Li5Cu in Amm2 by AM05 => electronic density of states near the Fermi level (within about 0.4 eV) 0.407 states/eV per atom
rhombohedral ordered Hf<sub>0.25</sub>Zr<sub>0.75</sub>Se<sub>2</sub> in R-3m, no. 166, 2D sheet, 3 layers thick by HISS+SOC => conduction-band effective mass 0.35 m₀
WMoPtAl9 in P312 by r²SCAN => electronic density of states near the Fermi level (within about 0.4 eV) 0.443 states/eV per atom
tetragonal ZnAgAu<sub>2</sub>(110) slab in P4/mmm, no. 123, film thickness 4.2 Å by BEEF-vdW (remark: doubtful) => electronic density of states near the Fermi level (within about 0.2 eV) 0.215 states/eV per atom
monoclinic Ru<sub>3</sub>Mo<sub>2</sub>Si<sub>3</sub>Ge<sub>2</sub> in P2/m, no. 10, neutral germanium monovacancy (V<sub>Ge</sub>), 30-atom supercell by vdW-DF3-opt1 => electronic density of states near the Fermi level (within about 0.4 eV) 0.537 states/eV per atom
orthorhombic AuBa<sub>2</sub>Se(100) slab in Pmmn, no. 59, film thickness 9.1 Å by HSEsol => calculated energy band gap 0.00 eV
monoclinic In<sub>3</sub>Mg<sub>8</sub>(100) slab in C2/m, no. 12, film thickness 9.6 Å by TM (remark: doubtful: it includes the strain energy of another functional's geometry) => E<sub>surf</sub> 0.94 J m⁻²
BaSn2Te3 in P-1, (010) surface, 14.0 Å film by LDA (remark: doubtful: it includes the strain energy of another functional's geometry) => E<sub>surf</sub> 0.42 J m⁻²
MgCd2Zn3S6 in P31m by GGA-PBEsol => ε<sub>s</sub> 8.8
KNaCuS2 in Cmc21 by PBEsol+DMFT => largest paramagnetic-state d-shell local moment at long times 0.067 μB, max. instantaneous d moment 0.477 μB, QP mass enhancement 1.043
Ca2AlF8 in C2/m by HISS => electronic density of states near the Fermi level (within about 0.4 eV) 0.471 states/eV per atom
PdS in P42/mmc, (101) surface, 15.1 Å film by HSE => E<sub>vac</sub> − E<sub>CBM</sub> 5.19 eV